Computed values

r2SCAN meta-GGA run on BeSiO3 in Ibam finished: enthalpy of formation = -2.94 eV/atom
r²SCAN+U+rVV10 run on K2CoO3 in #63 finished: enthalpy of formation = -1.37 eV/atom
r2SCAN meta-GGA run on PtSbS in #198 finished: enthalpy of formation = -0.46 eV/atom
r²SCAN+U+rVV10 run on iron monochloride in #216 finished: enthalpy of formation = -0.28 eV/atom
DFT (PBE) run on KCoO2 in I-42d finished: enthalpy of formation = -1.22 eV/atom
r²SCAN+rVV10 run on RhTe8 in #2 finished: enthalpy of formation = -0.08 eV/atom
r2SCAN meta-GGA run on ZnW3N5 in #8 finished: enthalpy of formation = -0.48 eV/atom
r²SCAN+D4 run on YZrCl7 in R3 finished: enthalpy of formation = -2.30 eV/atom